Calculated properties

We ran r²SCAN+U on CrO(PO₄) (P1̄) and found that its valence-band separation Ev1 − Ev2 within the VBM spin channel is 0.00 eV.
When NbTe₃ (P2₁/m) is calculated with r²SCAN+rVV10, the E_form is -0.4 eV per atom.
We ran r²SCAN on ScRh₂Ge (P4/mmm) and found that its λ at the reflectance dip is 560 nm and its R at the reflectance dip is 47 %.
When EuAg₂SnS₄ (I222) is calculated with r²SCAN shifted to the HSE06 gap, the index of refraction for a-polarized light (589 nm) is 2.76, the index of refraction along b at a wavelength of 589 nm is 2.73 and the nc(589 nm) is 2.55.
We ran r²SCAN on Sr₄RuNbO₈ (Cmmm) and found that its average Bader charge of Sr is 1.60 e, its average Bader charge of Ru is 1.57 e, its average Bader charge of Nb is 2.75 e and its average Bader charge of O is -1.34 e.
We ran r²SCAN+U on BaCaFe₄O₈ (P3̄1m) and found that its valence-band separation Ev1 − Ev2 within the VBM spin channel is 0.00 eV.
We ran r²SCAN on Ag2GeP2 (I-42d) and found that its real relative permittivity (n² − k²) at 633 nm is 22 and its ε″(633 nm) is 2.9.
When LiTlAgCl₃ (P2₁/m) is calculated with r²SCAN+rVV10, the hole mass along the b-axis is 2.1 m_e, the valence-band hole effective mass at an angle of 2° to a is 4.2 m_e and the hole effective mass at 2° from the normal to the ab plane is 12 m_e.
We ran r²SCAN+rVV10 on HgGa₄Sb₄Te (R3m) and found that its rigidity modulus is 29.1 GPa, its E is 73.7 GPa, its Poisson ratio (ν) is 0.27, its volumetric mass density is 6.15 g/cm^3, its bulk modulus of elasticity is 52.9 GPa and its AU is 0.53.
When W₂RhPt (Pmm2) is calculated with r²SCAN, the real relative permittivity (n² − k²) at 633 nm is 6.3 and the ε″(633 nm) is 25.
When Ca₂LaScSe₄ (P2/m) is calculated with r²SCAN+rVV10, the mean Ca Bader volume is 13.7 Å^3, the mean La Bader volume is 22.2 Å^3, the mean Sc Bader volume is 12.7 Å^3 and the mean Se Bader volume is 34.1 Å^3.
We ran r²SCAN on Pt₂CuSn (Pmmn) and found that its atomic volume is 16 Å³ per atom.
We ran r²SCAN+rVV10 on CsRbNa2I4 (P2/m) and found that its energy separation ΔE to the next valence band is 0.00 eV.
When PdGeTeS₂ (C2/m) is calculated with r²SCAN, the band gap Eg neglecting spin-orbit coupling (r2SCAN) is 1.14 eV.
When Ba6Rh2AsBr3 (C2/m) is calculated with r²SCAN+rVV10, the E_hull is 2 meV/atom, the atomisation energy per atom is 4.07 eV per atom and the volumetric mass density is 5.24 g/cm^3.
When dysprosium(III) oxide (Dy₂O₃) (R3̄c) is calculated with r²SCAN (remark: 4f levels left out), the computed E_gap is 4.8 eV. When Dy2O3 (Ia-3) is measured, the band gap is 4.9 eV.